nickel monoaluminide in No. 221, freestanding 3.06-nm-thick (111)-oriented thin film, 37-layer slab, Al-terminated on both sides by PBEsol on rescaled r2SCAN geometries => g(E$_F$), electronic density of states per atom at the Fermi level 0.466 states/(eV atom)